{"formula": "Si3N4 (silicon nitride)", "sg": "P63/m, hexagonal", "case": "cleavage fracture along a (10-10) sheet of H_i defects, β-Si3N4 structure, H areal density 4.53 nm⁻² (1 per primitive 2D cell), charge-neutral cell, cleaved at an interlayer spacing of 1.24 Å, both surfaces Si-terminated", "xc": "PBEsol on rescaled r2SCAN geometries", "remark": "not checked against measurements; may be of another magnetic state; may depend on the slab's thickness", "E_seg per H atom (bulk → relaxed cleavage surface, negative values weaken cohesion) [eV]": -3.29, "relative shift of the relaxed separation work from the pure-crystal value [%]": -51.6, "Griffith work of fracture after relaxation (both fracture surfaces together) [J/m2]": 2.23}
{"formula": "Ir (iridium)", "sg": "Fm-3m, cubic", "case": "cleavage fracture along a (111) sheet of H_i defects, hydrogen sheet concentration 7.82/nm², equivalent to 1 in every 2 primitive planar cells, neutral supercell, split at an interlayer distance of 2.22 Å", "xc": "r2SCAN meta-GGA", "E_seg per H atom (bulk → relaxed cleavage surface, negative values weaken cohesion) [eV]": -1.61, "relative shift of the relaxed separation work from the pure-crystal value [%]": -40.0}